First-principles data

- Cu2TeS [P-4m2]: the RPA on the bulk modulus (on r2SCAN's orbitals) bulk modulus by the RPA 72.3 GPa